crystal & space group & case & method & remark & result \\
\hline
KTlI2 & #160 & in the RbTlI2 lattice & DFT-r2SCAN & - & frequency of the lowest Γ-point optical mode (negative values denote imaginary frequencies) 33.33 cm⁻¹; orientationally averaged electronic relative permittivity ε_r,∞ 3.513; static refractive index n(0) averaged over directions 1.874; Δn (n_e − n_o) -0.015 \\
ZrMo3B4 & #25 & - & optB86b-vdW & - & calculated energy band gap 0.00 eV \\
Mg2Pb2SSe3 & #156 & - & DFT-HSE06 & - & mass density 4.852 g/cc; mean distance to the closest neighbouring atom 2.669 Å; unit-cell parameter a 4.313 Å; lattice constant c 15.55 Å; average nearest-neighbor distance at the 4-coordinate Pb site 2.915 Å \\
La2S2BrI & #25 & - & r2SCAN+D4 & - & volume per atom 35.8 Å³/atom \\
Ga2AlAsTe3 & #8 & - & PBEsol0 & - & calculated energy band gap 1.34 eV \\
YTlSSe & #187 & -2.4% strain applied along the [0001] axis & PET-MAD-S 1.6 (machine-learned potential) & - & energy difference ΔE with respect to the unstrained lattice 3.002 meV/atom; uniaxial normal stress (compression negative) -1.439 GPa \\
Tl2SeBr6 & #87 & - & DFT (LDA) & - & E_form -0.75 eV/atom \\
In2GaAs2Sb & #156 & +1.6% strain applied along the [0001] axis & DFT-r2SCAN & - & electronic density of states near the Fermi level (within about 0.2 eV) 0.049 states/eV per atom; energy difference ΔE with respect to the unstrained lattice 2.194 meV/atom; uniaxial normal stress (compression negative) 1.534 GPa \\
MgLaAuGe2 & I-4m2 & - & DFT-HSE06 & - & E_form -0.69 eV/atom \\
Ba2SrS3 & #71 & - & v2-sregTM & - & directionally averaged hole effective mass (harmonic mean) 0.616 m_0 \\
wurtzite CdTe & P63mc & +1.5% biaxial strain in the (11-20) plane & DFT-r2SCAN & - & energy difference ΔE with respect to the unstrained lattice 2.735 meV/atom; mean in-plane stress σ_∥ (positive = tensile) 0.939 GPa \\
Rh3Si & #123 & - & DFT (LDA) & - & calculated energy band gap 0.00 eV \\
CrIr3 & #221 & biaxially strained by -0.75% in the (110) plane & DFT-PBEsol & without LO-TO splitting & top zone-centre optical mode 196 cm⁻¹ \\
LaTlSe2 & #166 & - & DFT-PBEsol & - & mass density 6.756 g/cc; mean distance to the closest neighbouring atom 3.066 Å; unit-cell parameter a 4.352 Å; lattice constant c 22.54 Å; average nearest-neighbor distance at the 6-coordinate La site 2.989 Å \\
Ga5PAs4 & I-4 & - & DFT-r2SCAN & without LO-TO splitting & top zone-centre optical mode 353 cm⁻¹ \\
Ga3AlN2SbP & #8 & - & optB88-vdW & - & electronic density of states near the Fermi level (within about 0.4 eV) 0.228 states/eV per atom \\